{"compound": "tetragonal La₂SeS", "space_group": "P4/mmm, No. 123", "method": "rev-vdW-DF2", "remark": "doubtful: it includes the strain energy of another functional's geometry", "LaS–LaSe mixing energy (Fm-3m endmembers as reference) [meV atom⁻¹]": 20.45}